DFT results

Q: What does DFT (r2SCAN) give for Bi4Fe3CrO12 (P1)?
A: The magnetic moment is 0.10 μB/atom.

Task: estimate the DFT (r2SCAN) result for TiRuIrAl (F-43m).
Answer: magnetic moment 0.00 μB/atom